Calculations on an ordered monolayer of the alkyne C6H10 (R-C≡CH → RCC* + ½ H2, R = butyl) on bare Ir(111) (4.49 molecules per nm², 2 per cell) with optB88-vdW on rev-vdW-DF2 geometries (remark: not checked against measurements; noisy by about 0.05 eV) yield a surface work function prior to functionalisation of 5.77 eV.